1. MnCo₄Zn (C2/m, monoclinic): r²SCAN states at the Fermi level per eV per atom of its element (Mn 3d) 0.31, states at the Fermi level per eV per atom of its element (Co 3d) 0.67, states at the Fermi level per eV per atom of its element (Zn 3d) 0.025
2. Pb2OSe (Pnma): r²SCAN formation energy -0.8 eV/atom
3. Pt₃InB (R-3m, rhombohedral): r²SCAN absorption of a small sphere in water (400 to 700 nm) 15 μm²/μm³, absorption of a small sphere in water (700 to 1350 nm) 4.7 μm²/μm³
4. C₈H₁₃NO₆ (P2₁, monoclinic): r2SCAN+rVV10 mean electron effective mass 25.00 m_e
5. ScZrPt₄Ga₂ (P-6m2, hexagonal): r²SCAN colour CIELAB (L*) 69, colour CIELAB (a*) 8, colour CIELAB (b*) -8, colour CIELAB (C*) 11
6. Sr₂La₄Sn₃O₂ (I4/mmm, tetragonal): r²SCAN reflectance (450 nm) 43 %, reflectance (550 nm) 40 %, reflectance (633 nm) 37 %, reflectance (650 nm) 37 %
7. K₂RhF₈ (C2/m, monoclinic): r²SCAN energy above hull 31 meV/atom, cohesive energy 3.32 eV/atom, density 2.83 g/cm³
8. Y₇Mg (Fm-3m, cubic): r²SCAN net magnetic moment 0.0 μB/atom
9. Mg₅Pd₃Ag (P6₃/mcm, hexagonal): r²SCAN volume 17 Å³/atom
10. K₂PaOsO₆ (Fm-3m, cubic): r²SCAN energy above hull 0.0 meV/atom, cohesive energy 5.75 eV/atom, density 7.02 g/cm³, formation energy with spin-orbit coupling -2.444 eV/atom
11. SrLa₄Pd₄ (I4/m, tetragonal): r²SCAN (remark: metallic, and in good metals electrons carry most of the heat) bulk over shear modulus 2.73, longitudinal sound speed 3.16 km/s, transverse sound speed 1.57 km/s, mean sound speed 1.76 km/s, Debye temperature 167 K, minimum lattice thermal conductivity 0.35 W/(m K)
12. LaB3O6 (C2/c): r²SCAN bulk over shear modulus 2.27, longitudinal sound speed 6.96 km/s, transverse sound speed 3.66 km/s, mean sound speed 4.10 km/s, Debye temperature 556 K, minimum lattice thermal conductivity 1.7 W/(m K)
13. Zr₆VRh₅ (Immm, orthorhombic): r²SCAN net magnetic moment 0.2 μB/atom
14. RaHf(PO₄)₂ (C2/m, monoclinic): r²SCAN r2SCAN gap without the coupling 5.56 eV
15. TiCu₅Zn₆ (Immm, orthorhombic): r²SCAN net magnetic moment 0.0 μB/atom
16. RbScF4 (Cmcm): r²SCAN mean Bader charge (Rb) 0.92 e, mean Bader charge (Sc) 2.26 e, mean Bader charge (F) -0.79 e
17. Na₂UO₃ (C2/m, monoclinic): HSE theoretical band gap 2.5 eV
18. Mg₂Au₅Zn (Pbam, orthorhombic): r²SCAN nearest neighbours (Au–Zn) 2.67 Å, nearest neighbours (Mg–Au) 2.82 Å
19. La₂Y₃Pt₂ (C2/m, monoclinic): r²SCAN states at Fermi level with spin-orbit coupling 0.89 per eV per atom, cohesive energy with spin-orbit coupling 5.13 eV/atom
20. TiNbCrMn (F-43m, cubic): r²SCAN volume 14 Å³/atom
21. C₈H₃Cl₃N₂O₂ (P-1, triclinic): r2SCAN+rVV10 mean Bader basin volume (C) 8.4 Å³, mean Bader basin volume (H) 2.3 Å³, mean Bader basin volume (O) 15.8 Å³, mean Bader basin volume (N) 18.9 Å³, mean Bader basin volume (Cl) 28.1 Å³
22. La₃Ru₂B₂N₃ (I4/mmm, tetragonal): r²SCAN interband ε2 (0.5 eV) 26, interband ε2 (0.75 eV) 26, interband ε2 (1 eV) 16, interband ε2 (1.25 eV) 8.1, interband ε2 (1.5 eV) 8.7, interband ε2 (2 eV) 10
23. HfIrZn11 (C2/m): r²SCAN absorption of a small sphere in water (400 to 700 nm) 14 μm²/μm³, absorption of a small sphere in water (700 to 1350 nm) 4.4 μm²/μm³
24. Ca2CeS4 (Pbam): r2SCAN with spin–orbit coupling valence spin splitting 0.00 meV, valence spin splitting coefficient α 0.00 eV Å, conduction spin splitting 0.00 meV, conduction spin splitting coefficient α 0.00 eV Å